DFT results

ordered InP₀.₈Sb₀.₂ (R3m), (112̄0) slab, film thickness 6.4 Å by PET-OMAD-S+D3(BJ) (machine-learned potential) → surface energy per unit area 0.87 J/m²
CsCl-type RuTi, (110) slab, film thickness 13.1 Å by MACE-MPA-0 (machine-learned potential) → surface energy per unit area 2.38 J/m²
AlZnMn₂ (P4/mmm), (110) slab, film thickness 7.7 Å by PBE (remark: doubtful: it includes the strain energy of another functional's geometry) → surface energy per unit area 1.78 J/m²
InAl2SbAs2 (Imm2), (100) surface, 4.2 Å film by r²SCAN → surface energy per unit area 0.54 J/m²
B20 nickel monosilicide (P2₁3), (001) slab, film thickness 8.9 Å by PBEsol → surface energy per unit area 1.09 J/m²
ordered PtSi₀.₅Ge₀.₅ (Pmc2₁), (010) slab, film thickness 18.3 Å by rev-vdW-DF2 (remark: doubtful: it includes the strain energy of another functional's geometry) → surface energy per unit area 1.91 J/m²
SnGe₂N₄ (P2₁/m), (010) slab, film thickness 8.1 Å by SevenNet-l3i5 (machine-learned potential) → surface energy per unit area 1.60 J/m²
Al₃Lu (P6₃/mmc), (0001) slab, film thickness 9.2 Å by LDA (VWN) (remark: doubtful: it includes the strain energy of another functional's geometry) → surface energy per unit area 1.47 J/m²
Al₂CuAg (P4mm), (110) slab, film thickness 4.0 Å by PBE (remark: doubtful: it includes the strain energy of another functional's geometry) → surface energy per unit area 1.00 J/m²
FeMnV₂ (P4/mmm), (110) slab, film thickness 4.0 Å by LDA (remark: doubtful: it includes the strain energy of another functional's geometry) → surface energy per unit area 3.05 J/m²
B2 AlPd (Pm3̄m), (110) slab, film thickness 4.4 Å by PBEsol (remark: doubtful: it includes the strain energy of another functional's geometry) → surface energy per unit area 1.56 J/m²
ilmenite-type MnNiO3 (R-3), (0001) surface, 18.2 Å film by PET-OMat-S (machine-learned potential) (remark: not the ground state) → surface energy per unit area 0.90 J/m²
YB4 (P4/mbm), (100) surface, 10.6 Å film by r²SCAN (remark: doubtful: it includes the strain energy of another functional's geometry) → surface energy per unit area 2.59 J/m²
Mo₄Ta (Fmmm), (010) slab, film thickness 8.9 Å by SevenNet-l3i5 (machine-learned potential) → surface energy per unit area 2.42 J/m²
CoCuBaAs₂ (I4̄m2), (100) slab, film thickness 4.1 Å by PBE → surface energy per unit area 0.57 J/m²
VMn (Pm-3m), (110) surface, 8.0 Å film by PBE (remark: doubtful: it includes the strain energy of another functional's geometry) → surface energy per unit area 3.30 J/m²
VSnH (P-6m2), (11-20) surface, 4.9 Å film by revPBE (remark: doubtful: it includes the strain energy of another functional's geometry) → surface energy per unit area 1.15 J/m²
ordered Sc₀.₅In₀.₅N (Pmmn), (010) slab, film thickness 4.5 Å by PET-MAD-S 1.6 (machine-learned potential) → surface energy per unit area 1.08 J/m²
Al2B3P5 (Cm), (010) surface, 6.8 Å film by PET-OMat-S (machine-learned potential) → surface energy per unit area 1.00 J/m²
Ga₂InN₃ (Imm2), (010) slab, film thickness 20.0 Å by rev-vdW-DF2 (remark: doubtful: it includes the strain energy of another functional's geometry) → surface energy per unit area 1.85 J/m²
stannic oxide (I4/m), (100) slab, film thickness 5.3 Å by MACE-MPA-0 (machine-learned potential) → surface energy per unit area 0.82 J/m²
Al₃Cu₂ (P3̄m1), (101̄0) slab, film thickness 10.8 Å by PBE → surface energy per unit area 1.37 J/m²
Co₂BaAs₂ (I4/mmm), (101) slab, film thickness 11.0 Å by PBEsol → surface energy per unit area 1.08 J/m²
bcc tantalum metal, (110) slab, film thickness 18.8 Å by r²SCAN (remark: doubtful: it includes the strain energy of another functional's geometry) → surface energy per unit area 2.53 J/m² [observed: Ta (Im-3m): mean surface energy = 2.5 J/m² (solid-vapor, at the melting point)]